Computed values

- monoclinic Cd₄S₂SeTe (Cm, monoclinic), (010) face, 6.4 Å thick: r2SCAN surface energy 0.33 J/m²
- wurtzite InP (P63mc), (10-10) surface, 10.8 Å film: PET-OMAD-S (machine-learned potential) surface energy 0.61 J/m² [lab value: InP (F-43m): surface energy 0.86 J/m² (single crystal, (110) face, indentation bend fracture)]
- monoclinic ordered W₀.₄Mo₀.₆ (C2/m, monoclinic), (100) face, 12.8 Å thick: EAM (force field) surface energy 2.54 J/m²
- Fe3Ge (Pm-3m), (111) surface, 6.3 Å film: r2SCAN (remark: doubtful: it includes the strain energy of another functional's geometry) surface energy 1.79 J/m²
- monoclinic Ir₄ZnAlB₄ (C2/m, monoclinic), (110) face, 11.3 Å thick: PBEsol surface energy 2.69 J/m²
- orthorhombic CaZnF₄ (Cmmm, orthorhombic), (010) face, 7.1 Å thick: PBEsol surface energy 0.44 J/m²
- rhombohedral Cs₄CdAsP (R3m, rhombohedral), (112̄0) face, 6.2 Å thick: PBEsol surface energy 0.17 J/m²
- Cd2STe (R3m), (11-20) surface, 8.9 Å film: PET-OMAD-S (machine-learned potential) surface energy 0.23 J/m²
- rhombohedral InGaNAs (R3m, rhombohedral), (112̄0) face, 3.6 Å thick: PBEsol surface energy 0.08 J/m²
- Co4HfZrSi4 (C2/m), (010) surface, 7.5 Å film: PET-OMat-S (machine-learned potential) surface energy 2.43 J/m²
- D1a WNi₄, (110) face, 12.0 Å thick: MEAM (force field) surface energy 1.88 J/m²
- orthorhombic LaNiSi₂ (Cmcm, orthorhombic), (001) face, 4.1 Å thick: r2SCAN+rVV10 (remark: doubtful: it includes the strain energy of another functional's geometry) surface energy 1.58 J/m²